DFT-HSE06 gives smithsonite (ZnCO3) a polycrystalline shear modulus G of 54.8 GPa, an aggregate Young's modulus of 144 GPa, a Poisson's ratio of a randomly oriented polycrystal of 0.312, an elastic modulus C11 of 253 GPa, an elastic modulus C12 of 114 GPa and an elastic modulus C13 of 76.4 GPa.
r2SCANh gives WAl4 intermetallic [Cm, monoclinic] a cell length a of 5.234 Å, a cell length b of 17.676 Å, a unit-cell edge length c of 5.195 Å and a crystallographic angle β of 99.68 degrees.
mBJ predicts that GaSb-I (structure from r2SCAN with the rVV10 vdW correction) has a calculated min. direct gap of 0.93 eV. When it is measured, the band gap is 0.7 eV (sphalerite).
PBE0 gives CeSn3 [Pm-3m] a spin magnetic moment μ_S on the cerium atom of 1.01 μ_B.